| Compound | System | Functional | Remark | q (E_VBM ≤ EF ≤ E_CBM, Si0.75Ge0.25) [e] |
|---|---|---|---|---|
| an O vacancy near the interface of SiO2 on Si0.75Ge0.25(110) strained to Si | 3.4 Å into the amorphous SiO2 from interface 2, at a site bonded to 2 Si | r2SCAN | one site in one model; shallow levels aren't counted | 0.00 |